First-principles data

At the DFT (PBEsol) level, Ca₄Bi₂O in I4/mmm shows a shear modulus (VRH average) of 31.33 GPa, a Young's modulus (Voigt–Reuss–Hill average) of 77.54 GPa, an elastic constant C11 of 100.6 GPa, an elastic constant C12 of 25.37 GPa and an elastic constant C13 of 26.30 GPa. At the PET-OMAD-S (machine-learned potential) level, HfSnTe₄ in I4̄ shows a shear modulus (VRH average) of 7.06 GPa, a Young's modulus (Voigt–Reuss–Hill average) of 17.53 GPa, an elastic constant C11 of 15.37 GPa, an elastic constant C12 of 5.42 GPa, an elastic constant C13 of 12.46 GPa and an elastic constant C33 of 22.70 GPa. At the PET-OMat-S (machine-learned potential) level, Ba₂SrMn₂O₈ in R3̄m shows a shear modulus (VRH average) of 27.93 GPa, a Young's modulus (Voigt–Reuss–Hill average) of 73.82 GPa, an elastic constant C11 of 99.79 GPa, an elastic constant C12 of 49.09 GPa, an elastic constant C13 of 48.53 GPa and an elastic constant C33 of 133.6 GPa. According to r2SCAN meta-GGA, Pb₄Se₃S in Cm has a shear modulus (VRH average) of 3.97 GPa, a Young's modulus (Voigt–Reuss–Hill average) of 10.46 GPa, a polycrystalline Poisson's ratio ν (Hill average) of 0.316, a polycrystalline longitudinal sound velocity of 1.554 km s⁻¹ and a transverse wave speed cT in a polycrystalline solid of 0.806 km s⁻¹. At the PET-OMAD-S (machine-learned potential) level, TiNbAl2 in P4/mmm shows a shear modulus (VRH average) of 62.38 GPa, a Young's modulus (Voigt–Reuss–Hill average) of 159.2 GPa, an elastic constant C11 of 150.8 GPa, an elastic constant C12 of 114.7 GPa, an elastic constant C13 of 84.14 GPa and an elastic constant C33 of 198.9 GPa. According to EAM (force field), W₅MoAl₂ in P4̄m2 has a shear modulus (VRH average) of 119.3 GPa, a Young's modulus (Voigt–Reuss–Hill average) of 314.0 GPa, an elastic constant C11 of 505.3 GPa, an elastic constant C12 of 180.0 GPa, an elastic constant C13 of 177.7 GPa and an elastic constant C33 of 487.5 GPa. According to DFT (PBEsol), LuHOSe in P2₁/m has a shear modulus (VRH average) of 28.80 GPa, a Young's modulus (Voigt–Reuss–Hill average) of 76.08 GPa, a polycrystalline Poisson's ratio ν (Hill average) of 0.321, a polycrystalline longitudinal sound velocity of 3.871 km s⁻¹ and a transverse wave speed cT in a polycrystalline solid of 1.988 km s⁻¹. At the DFT (PBEsol) level, PdNiBr6 in R-3 (remark: not the ground state; doubtful) shows a shear modulus (VRH average) of 13.48 GPa, a Young's modulus (Voigt–Reuss–Hill average) of 34.42 GPa, an elastic constant C11 of 37.73 GPa, an elastic constant C12 of 6.73 GPa, an elastic constant C13 of 31.45 GPa and an elastic constant C33 of 71.31 GPa. At the HSE06 hybrid DFT level, Sr₂ZrPdO₆ in Fm3̄m shows a shear modulus (VRH average) of 99.91 GPa, a Young's modulus (Voigt–Reuss–Hill average) of 252.5 GPa, an elastic constant C11 of 367.3 GPa, an elastic constant C12 of 83.33 GPa, an elastic constant C44 of 78.72 GPa and a maximum zone-centre phonon frequency ω_max of the modelled cell of 842.9 cm-1. At the MACE-MPA-0 (machine-learned potential) level, TaNb₂C₂ in R3̄m shows a shear modulus (VRH average) of 131.2 GPa, a Young's modulus (Voigt–Reuss–Hill average) of 343.5 GPa, an elastic constant C11 of 528.2 GPa, an elastic constant C12 of 204.9 GPa, an elastic constant C13 of 191.2 GPa and an elastic constant C33 of 479.1 GPa. According to DFT (PBEsol), Pb₃SeTe₂ in P3̄m1 has a shear modulus (VRH average) of 27.92 GPa, a Young's modulus (Voigt–Reuss–Hill average) of 70.00 GPa, an elastic constant C11 of 83.39 GPa, an elastic constant C12 of 22.47 GPa and an elastic constant C13 of 36.79 GPa. According to BEEF-vdW, Rb₂CdF₂Br₂ in I4/mmm has a shear modulus (VRH average) of 9.89 GPa, a Young's modulus (Voigt–Reuss–Hill average) of 25.46 GPa, an elastic constant C11 of 39.65 GPa, an elastic constant C12 of 21.81 GPa and an elastic constant C13 of 7.86 GPa. According to MACE-MPA-0+D3(BJ) (machine-learned potential), MgCdZnTe3 in P1 has a shear modulus (VRH average) of 14.00 GPa, a Young's modulus (Voigt–Reuss–Hill average) of 38.00 GPa, a polycrystalline Poisson's ratio ν (Hill average) of 0.358, a polycrystalline longitudinal sound velocity of 3.542 km s⁻¹, a transverse wave speed cT in a polycrystalline solid of 1.668 km s⁻¹ and a Debye temperature ΘD from the average sound velocity of 175.7 K. According to DFT (PBEsol), In₅P₂As₂Sb in R3m has a shear modulus (VRH average) of 25.30 GPa, a Young's modulus (Voigt–Reuss–Hill average) of 65.91 GPa, an elastic constant C11 of 93.56 GPa, an elastic constant C12 of 40.00 GPa, an elastic constant C13 of 32.55 GPa and an elastic constant C33 of 103.7 GPa. At the DFT (PBEsol) level, Ag₃Al₂GaO₆ in C2/m shows a shear modulus (VRH average) of 59.03 GPa, a Young's modulus (Voigt–Reuss–Hill average) of 158.3 GPa, a maximum zone-centre phonon frequency ω_max of the modelled cell of 679.5 cm-1, a ΔE_mix vs. R3̄m AgAlO₂ and R3̄m AgGaO₂ of 4.227 meV/atom, a polycrystalline Poisson's ratio ν (Hill average) of 0.341 and a polycrystalline longitudinal sound velocity of 6.053 km s⁻¹. At the SevenNet-0 (machine-learned potential) level, Hf2Ti2C3 in I4/mmm shows a shear modulus (VRH average) of 106.5 GPa, a Young's modulus (Voigt–Reuss–Hill average) of 271.4 GPa, an elastic constant C11 of 456.7 GPa, an elastic constant C12 of 74.87 GPa, an elastic constant C13 of 98.43 GPa and an elastic constant C33 of 349.2 GPa.